Simulation summary

ZrCoNiSi2 in I-4m2, no. 119 (uniaxial strain ∥ [001]: +2%, transverse dimensions constant) was studied in r2SCAN (remark: without LO-TO splitting), where its ω_max(Γ) equals 467 cm^-1.
Within MS-B86bl, NaInTiF6 in P312, no. 149 is found to have an atomic volume of 19 Å^3/atom.
Cd4Hg2S4TeSe in P1, no. 1 (under biaxial strain of +4.5% in the (001) plane) was studied in PBEsol, where its strain-induced change in total energy equals 27.45 meV/atom and its direction-averaged in-plane stress σip (positive for tension) equals 3.575 GPa.
Within HSE06, L10 AuPd is found to have a density of states within about 0.4 eV of the Fermi energy of 0.469 states/eV per atom.